Calculated properties

compound  symmetry  case  functional  remark  result
AgZn2InTe4  I-4  temperature: 300  r2SCAN  -  LTC in the direction of easiest heat flow at 300 K from the phonon Boltzmann equation at the r2SCAN level 3.83 W/m·K; average lattice thermal conductivity κ_L at 300 K without isotope scattering (Boltzmann transport equation, r2SCAN) 3.83 W/m·K; four-phonon scattering fraction for heat-carrying modes at 300 K from the Boltzmann transport equation with r2SCAN 22.2 %; mean free path above which phonons carry half of the heat at 300 K (Boltzmann transport, r²SCAN) 142.5 nm; aa component of the lattice thermal conductivity tensor at 300 K (BTE with r2SCAN force constants) 3.83 W/m·K; component of the lattice thermal conductivity tensor along b at 300 K (DFT-r2SCAN, BTE) 3.83 W/m·K
rhombohedral LiSbTeO₆  R3, No. 146  temperature: 300  r2SCAN  -  LTC in the direction of easiest heat flow at 300 K from the phonon Boltzmann equation at the r2SCAN level 23.18 W/m·K; average lattice thermal conductivity κ_L at 300 K without isotope scattering (Boltzmann transport equation, r2SCAN) 19.50 W/m·K; four-phonon scattering fraction for heat-carrying modes at 300 K from the Boltzmann transport equation with r2SCAN 7.4 %; mean free path above which phonons carry half of the heat at 300 K (Boltzmann transport, r²SCAN) 57.2 nm; aa component of the lattice thermal conductivity tensor at 300 K (BTE with r2SCAN force constants) 17.35 W/m·K; component of the lattice thermal conductivity tensor along b at 300 K (DFT-r2SCAN, BTE) 17.35 W/m·K
beta-NaFeO2-type LiGaSe₂  -  -  r2SCAN+rVV10  -  LTC in the direction of easiest heat flow at 300 K from the phonon Boltzmann equation at the r2SCAN level 8.22 W/m·K
diamond cubic Si  Fd-3m  -  r2SCAN  -  LTC in the direction of easiest heat flow at 300 K from the phonon Boltzmann equation at the r2SCAN level 159.73 W/m·K
Li2BaGeTe4  I-42m  -  r2SCAN  -  LTC in the direction of easiest heat flow at 300 K from the phonon Boltzmann equation at the r2SCAN level 1.81 W/m·K
tetragonal Cu₂MgSiTe₄  I-42m, No. 121  -  r2SCAN  -  LTC in the direction of easiest heat flow at 300 K from the phonon Boltzmann equation at the r2SCAN level 6.61 W/m·K
Ba2(CN2)F2  P-3m1  -  r2SCAN  -  LTC in the direction of easiest heat flow at 300 K from the phonon Boltzmann equation at the r2SCAN level 2.49 W/m·K
tetragonal MgGa₂SiN₄  I-42m, No. 121  -  r2SCAN  -  LTC in the direction of easiest heat flow at 300 K from the phonon Boltzmann equation at the r2SCAN level 88.93 W/m·K; relative increase in r²SCAN κ_lat at T = 300 K on removing phonon-isotope scattering 6.9 %
orthorhombic cadmium zinc telluride CdZn₂Te₃  Imm2, No. 44  temperature: 300  r2SCAN+rVV10  -  LTC in the direction of easiest heat flow at 300 K from the phonon Boltzmann equation at the r2SCAN level 7.50 W/m·K; average lattice thermal conductivity κ_L at 300 K without isotope scattering (Boltzmann transport equation, r2SCAN) 7.16 W/m·K; four-phonon scattering fraction for heat-carrying modes at 300 K from the Boltzmann transport equation with r2SCAN 20.2 %; mean free path above which phonons carry half of the heat at 300 K (Boltzmann transport, r²SCAN) 165.3 nm; aa component of the lattice thermal conductivity tensor at 300 K (BTE with r2SCAN force constants) 7.50 W/m·K; component of the lattice thermal conductivity tensor along b at 300 K (DFT-r2SCAN, BTE) 6.53 W/m·K
monoclinic sodium antimonide NaSb  P2₁/c, No. 14  -  r2SCAN  -  LTC in the direction of easiest heat flow at 300 K from the phonon Boltzmann equation at the r2SCAN level 1.04 W/m·K
Na5UO5  C2/m  temperature: 300  r2SCAN  without scattering by spins  LTC in the direction of easiest heat flow at 300 K from the phonon Boltzmann equation at the r2SCAN level 3.33 W/m·K; average lattice thermal conductivity κ_L at 300 K without isotope scattering (Boltzmann transport equation, r2SCAN) 2.81 W/m·K; aa component of the lattice thermal conductivity tensor at 300 K (BTE with r2SCAN force constants) 3.16 W/m·K; component of the lattice thermal conductivity tensor along b at 300 K (DFT-r2SCAN, BTE) 2.65 W/m·K; c-axis κ_lat at 300 K from first-principles Boltzmann transport (r²SCAN) 2.46 W/m·K
Mg2CdTe3  Cc  -  r2SCAN+rVV10  -  LTC in the direction of easiest heat flow at 300 K from the phonon Boltzmann equation at the r2SCAN level 4.84 W/m·K
Zn3Ga2O6  R3m  -  r2SCAN  -  LTC in the direction of easiest heat flow at 300 K from the phonon Boltzmann equation at the r2SCAN level 11.01 W/m·K
WTe3O12  R-3  temperature: 300  r2SCAN+rVV10  -  LTC in the direction of easiest heat flow at 300 K from the phonon Boltzmann equation at the r2SCAN level 43.97 W/m·K; average lattice thermal conductivity κ_L at 300 K without isotope scattering (Boltzmann transport equation, r2SCAN) 35.17 W/m·K; four-phonon scattering fraction for heat-carrying modes at 300 K from the Boltzmann transport equation with r2SCAN 3.0 %; mean free path above which phonons carry half of the heat at 300 K (Boltzmann transport, r²SCAN) 80.8 nm; aa component of the lattice thermal conductivity tensor at 300 K (BTE with r2SCAN force constants) 29.79 W/m·K; component of the lattice thermal conductivity tensor along b at 300 K (DFT-r2SCAN, BTE) 29.79 W/m·K
tetragonal gallium aluminum antimonide GaAlSb₂  P-4m2, No. 115  temperature: 300, grain: 20  r2SCAN  -  LTC in the direction of easiest heat flow at 300 K from the phonon Boltzmann equation at the r2SCAN level 45.27 W/m·K; average lattice thermal conductivity κ_L at 300 K without isotope scattering (Boltzmann transport equation, r2SCAN) 44.64 W/m·K; four-phonon scattering fraction for heat-carrying modes at 300 K from the Boltzmann transport equation with r2SCAN 18.5 %; mean free path above which phonons carry half of the heat at 300 K (Boltzmann transport, r²SCAN) 1151.8 nm; aa component of the lattice thermal conductivity tensor at 300 K (BTE with r2SCAN force constants) 45.27 W/m·K; component of the lattice thermal conductivity tensor along b at 300 K (DFT-r2SCAN, BTE) 45.27 W/m·K
cubic CoSbS  P2₁3, No. 198  -  r2SCAN+rVV10  -  LTC in the direction of easiest heat flow at 300 K from the phonon Boltzmann equation at the r2SCAN level 16.38 W/m·K
pyrite-type ZnSe₂  -  -  r2SCAN+rVV10  -  LTC in the direction of easiest heat flow at 300 K from the phonon Boltzmann equation at the r2SCAN level 1.67 W/m·K
Ge2TeS2  Cc  -  r2SCAN+rVV10  -  LTC in the direction of easiest heat flow at 300 K from the phonon Boltzmann equation at the r2SCAN level 0.80 W/m·K
calcite-type LuBO₃  -  -  r2SCAN  -  LTC in the direction of easiest heat flow at 300 K from the phonon Boltzmann equation at the r2SCAN level 9.43 W/m·K; relative increase in r²SCAN κ_lat at T = 300 K on removing phonon-isotope scattering 1.41 %
trigonal Cs₂Ga₆Ge₃Te₁₄  P-3m1, No. 164  -  r2SCAN+rVV10  -  LTC in the direction of easiest heat flow at 300 K from the phonon Boltzmann equation at the r2SCAN level 0.62 W/m·K
tetragonal Ga₄SnSb₂Se  I-42m, No. 121  -  r2SCAN  -  LTC in the direction of easiest heat flow at 300 K from the phonon Boltzmann equation at the r2SCAN level 10.34 W/m·K
M-type LuTaO4  C2/c  -  r2SCAN  -  LTC in the direction of easiest heat flow at 300 K from the phonon Boltzmann equation at the r2SCAN level 6.79 W/m·K; relative increase in r²SCAN κ_lat at T = 300 K on removing phonon-isotope scattering 0.04 %
cubic bismuth iridium sulfide BiIrS  P2₁3, No. 198  temperature: 300, grain: 20  r2SCAN+rVV10  -  LTC in the direction of easiest heat flow at 300 K from the phonon Boltzmann equation at the r2SCAN level 18.75 W/m·K; average lattice thermal conductivity κ_L at 300 K without isotope scattering (Boltzmann transport equation, r2SCAN) 18.88 W/m·K; four-phonon scattering fraction for heat-carrying modes at 300 K from the Boltzmann transport equation with r2SCAN 5.2 %; mean free path above which phonons carry half of the heat at 300 K (Boltzmann transport, r²SCAN) 176.1 nm; aa component of the lattice thermal conductivity tensor at 300 K (BTE with r2SCAN force constants) 18.75 W/m·K; component of the lattice thermal conductivity tensor along b at 300 K (DFT-r2SCAN, BTE) 18.75 W/m·K
monoclinic strontium tungsten oxide Sr₃W₂O₉  C2/c, No. 15  -  r2SCAN  -  LTC in the direction of easiest heat flow at 300 K from the phonon Boltzmann equation at the r2SCAN level 2.04 W/m·K